DFT results

amorphous HfO2 surface with an OH density of 6.7 nm⁻², reaction O-H* + Ru(cymene)(chd) → O-Ru(chd)(cymene·H)* (Ru(cymene)(chd) = (1,3-cyclohexadiene)(p-cymene)ruthenium), at a gas pressure of 10 Pa, in a 1.19 nm² simulation cell
functional: transition-state theory on HSE06-D3(BJ)//r2SCAN+rVV10
remark: r2SCAN+rVV10 missed its lab check on sticking probabilities; a lower path may exist; one patch of a glass that a learned potential made; with estimated vibrations
lg(k/s⁻¹) for the reaction starting from the adsorbed state, 250 °C: -6.1

amorphous SiO2 surface with an OH density of 4.1 nm⁻², reaction Ru(C6H6)(chd) → Ru(C6H6)* + chd (Ru(C6H6)(chd) = (benzene)(1,3-cyclohexadiene)ruthenium) at a full inhibitor layer of bis(dimethylamino)dimethylsilane (bound by SiMe2(NMe2)2 + H* → SiC4H12N* + C2H7N; 2.1 per nm²), at a gas pressure of 10 Pa, in a 1.45 nm² simulation cell
functional: transition-state theory on HSE06-D3(BJ)//r2SCAN+rVV10
remark: not checked against measurements; from a constrained structure, not a true saddle; includes a rearrangement of the surface; one patch of a glass that a learned potential made; the constraint may raise the top; the products lie above the transition state; the slab has a lower form; with estimated vibrations
lg(k/s⁻¹) for the reaction starting from the adsorbed state, 250 °C: -22.0

bare Ru(0001), reaction HfCp(NMe2)3 → Hf(C5H5)(NMe2)2* + NMe2* (HfCp(NMe2)3 = (cyclopentadienyl)tris(dimethylamido)hafnium) at a full inhibitor layer of 1,2,4-triazole (bound by triazole → C2H3N3*; 3.8 per nm²), less one molecule per cell,, 1.57 nm² cell, gas at 10 Pa
functional: transition-state theory on rev-vdW-DF2//r2SCAN+rVV10
remark: not checked against measurements; an unconfirmed saddle; with estimated vibrations
lg(k/s⁻¹) for the reaction starting from the adsorbed state, 250 °C: -0.9

amorphous Si3N4, surface groups: 4.3 NH2/nm² + 4.3 NH/nm², reaction [C2H3O2]* + MoCl5 → Cl* + [C2H3O2]MoCl4 at a full inhibitor layer of acetic acid (bound by AcOH + NH2* → C2H3O2* + NH3; 4.3 per nm²), at a gas pressure of 10 Pa, in a 1.16 nm² simulation cell
functional: transition-state theory on rev-vdW-DF2//r2SCAN+rVV10
remark: not checked against measurements; an unconfirmed saddle; its edge-sharing tetrahedra may be unusually reactive; one patch of a glass that a learned potential made; the slab has a lower form; with estimated vibrations
lg(k/s⁻¹) for the reaction starting from the adsorbed state, 400 °C: -1.6